First-principles data

Within r²SCAN+rVV10, polar orthorhombic (Pca21) HfO2 with Mg on 6.25% of the cation sites and Nb on 12.5% of the cation sites (stress-free, one quasi-random Hf26Nb4Mg2O64 cell, uniform polarization reversal with the polar and spacer layers swapping roles) is found to have a volume per cation site at the transition state of 34.75 Å^3 and a calculated E_gap (at the transition state) of 3.8 eV.

Within r²SCAN+rVV10, Al0.75Sc0.25N with dual cation substitution by Zn (2.08%) and Zr (2.08%) in the layered-hexagonal (h-BN-type) phase, layers held planar (stress-free, one quasi-random Al34Sc12ZrZnN48 cell) is found to have a volume per cation site of 21.49 Å^3 and a c/a ratio of 1.259.

Within r²SCAN+rVV10, polar orthorhombic Hf0.5Zr0.5O2 (S.G. 29, Pca21), 3.12% O site vacancies, uncompensated ((001) film at -2% biaxial strain, one quasi-random Hf16Zr16O62 cell, lowest unconstrained path found for polarization reversal in 32 formula units) is found to have a volume per cation site at the transition state of 32.46 Å^3 and a calculated E_gap (at the transition state) of 1.8 eV.

polar o-Hf0.5Zr0.5O2 co-doped with cation-site Sc (3.12%) and anion-site F (1.56%) (stress-free, one quasi-random Zr16Hf15ScO63F cell) was studied in r²SCAN+rVV10, where its volume per cation site equals 33.50 Å^3 and its average polar distortion amplitude per anion, measured from the fluorite positions equals 0.287 Å.

Within r²SCAN+rVV10, wurtzite Al0.75Sc0.25N with Zn on 4.17% of the cation sites and Zr on 4.17% of the cation sites (stress-free, one quasi-random Al32Sc12Zr2Zn2N48 cell, uniform polarization reversal through the layered hexagonal structure) is found to have a volume per cation site at the transition state of 21.93 Å^3, an axial ratio c/a at the transition state of 1.290 and a calculated E_gap (at the transition state) of 2.2 eV.

polar orthorhombic (Pca21) HfO2 with Sr on 6.25% of the cation sites and Mo on 6.25% of the cation sites (stress-free, one quasi-random Hf28Sr2Mo2O64 cell, uniform polarization reversal with the polar and spacer layers swapping roles) was studied in r²SCAN+rVV10, where its volume per cation site at the transition state equals 34.07 Å^3 and its calculated E_gap (at the transition state) equals 2.2 eV.

Zn-Sn co-doped wurtzite AlN with 12.5% Zn and 12.5% Sn on the cation sites (stress-free, one quasi-random Al36Zn6Sn6N48 cell, uniform polarization reversal through the layered hexagonal structure) was studied in r²SCAN+rVV10, where its volume per cation site at the transition state equals 21.08 Å^3, its axial ratio c/a at the transition state equals 1.301 and its calculated E_gap (at the transition state) equals 1.4 eV.

polar orthorhombic (Pca21) HfO2 with La on 6.25% of the cation sites and Ta on 6.25% of the cation sites ((001) film at 0% biaxial strain, one quasi-random Hf28La2Ta2O64 cell, uniform polarization reversal through the tetragonal structure) was studied in r²SCAN+rVV10 (remark: the tetragonal structure is distorted), where its volume per cation site at the transition state equals 33.84 Å^3 and its calculated E_gap (at the transition state) equals 4.3 eV.